DFT results

Q: What does MS0 give for the (010) facet of monoclinic ZnCd4SeTe4 [Cm] (6.7 Å thick)?
A: The CBM depth below vacuum is 3.7 eV.

Task: estimate the r2SCAN meta-GGA result for Cl_{I} (next to 2 Mg and 1 Sr) in a sheet of Mg2SrI6 (sublattice concentration 1/18).
Answer: CBM depth below vacuum 2.7 eV

Q: What does HSE06+D3(BJ) give for Ge_{Nb} in 2H-niobium disulfide (sublattice concentration 1/8)?
A: The substitution energy E_sub is 4.6 eV.

Task: estimate the HSE06 hybrid DFT result for the (11-20) facet of rhombohedral Zr2B [R3m] (6.3 Å thick) (remark: doubtful: it includes the strain energy of another functional's geometry).
Answer: surface energy σ 2.2 J/m²

Q: What does r2SCAN meta-GGA give for v_{Au}^{0} (site 4 of 7) in orthorhombic Au14MnGe [Amm2] (32-site supercell, all Δμ = 0 relative to the elemental phases)?
A: The formation enthalpy is 0.1 eV.

Task: estimate the DFT-LDA result for a freestanding sheet of rhombohedral SnGa2I6 [R3] (2L).
Answer: harmonic average of the effective mass of holes over crystal directions 5.543 m₀

Task: estimate the GGA-PBEsol result for W_{As} in tetragonal ADA (H6AsNO4) (sublattice concentration 1/4) (remark: doubtful: it relaxed to a cell whose proportions differ from the given one's by over 8%).
Answer: total magnetization of the cell 1 μ_B and highest spin moment of any atom 0.157 μ_B

Task: estimate the r2SCAN meta-GGA result for monoclinic ordered Ge0.75Si0.25C [Pm].
Answer: density of states within about 0.4 eV of the Fermi energy 0.219 states/eV per atom

Q: What does BEEF-vdW give for Co_{Cr} in triclinic Hf2Cr2C3 [P-1] (sublattice concentration 1/10) (remark: doubtful: it includes the strain energy of another functional's geometry)?
A: The substitution energy E_sub is 0.8 eV.

Q: What does PBEsol+SOC give for cubic AlCe3C [Pm-3m]?
A: The highest spin moment of any atom is 0.283 μ_B and the largest absolute orbital contribution to an atom's magnetic moment is 0.139 μ_B.

Task: estimate the PBEsol+D3(BJ) result for a neutral Ga-on-In antisite (site 4 of 5) in In5GaSe6 [P3m1] (36-atom cell, from the pure elements) (remark: doubtful: it includes the strain energy of another functional's geometry).
Answer: formation enthalpy 0.0 eV

Q: What does HSE06 hybrid DFT give for Cd_{Zn} (site 1 of 3) in orthorhombic SnZn4Ag3Sr2 [C222] (sublattice concentration 1/12) (remark: doubtful: it includes the strain energy of another functional's geometry)?
A: The substitution energy E_sub is 0.0 eV.

Task: estimate the GGA-PBEsol result for tetragonal MnFe2GeN [I4/mcm].
Answer: mean atomic volume 10 A^3/atom

Task: estimate the WC result for monoclinic Cu6NiPt [C2/m].
Answer: density of states within about 0.2 eV of the Fermi energy 0.417 states/eV per atom

Q: What does r2SCAN meta-GGA give for In_{Mg} (next to 2 Ga, 8 Mg and 2 Zn) in orthorhombic GaZnMg6 [Fmmm] (sublattice concentration 1/24)?
A: The density of states within about 0.4 eV of the Fermi energy is 0.361 states/eV per atom.

Q: What does HSE12s give for the (010) surface of InAl4As3Sb2 [Imm2] (8.4 Å film)?
A: The CBM depth below vacuum is 4.0 eV.

Q: What does SevenNet-l3i5 (machine-learned potential) give for v_{Cu}^{0} in tetragonal CuIr2Zr [P4/mmm] (32-site supercell, all Δμ = 0 relative to the elemental phases)?
A: The formation enthalpy is 1.6 eV.

Task: estimate the SCAN+rVV10 result for rhombohedral Pt2V3Ta3 [R32] (remark: doubtful: it includes the strain energy of another functional's geometry).
Answer: ΔH_f -0.6 eV/atom

Task: estimate the HSE06 hybrid DFT result for hexagonal GaCu3Mg2 [P6_3/mmc].
Answer: ΔH_f -0.2 eV/atom

Q: What does HSE06 hybrid DFT give for Ti_{V} in monoclinic CaV2O6 (calcium metavanadate) [C2/c] (sublattice concentration 1/8)?
A: The a-axis lattice constant is 10.60 Å, the b is 9.956 Å, the unit cell dimension c is 5.946 Å, the mean dopant–neighbour distance over the 4 closest atoms is 1.817 Å and the change in cell volume per atom is 1.221 %.

Task: estimate the r2SCAN meta-GGA result for orthorhombic Zn2MoTi3 [Cmmm].
Answer: bulk modulus B_0 136 GPa

Task: estimate the GGA-PBEsol result for monoclinic SnZnPSb [Cc] (remark: doubtful: the gap is so narrow that the bands may be inverted).
Answer: conduction-band effective mass 0.03 m₀

Task: estimate the GGA-PBEsol result for the (110) facet of tetragonal Rh4RuHf5 [P4/mmm] (4.6 Å thick).
Answer: work function Φ 4.0 eV

Q: What does GGA-PBEsol give for the (100) facet of tetragonal AlGa2Zr [I-4m2] (7.7 Å thick)?
A: The work function Φ is 4.3 eV.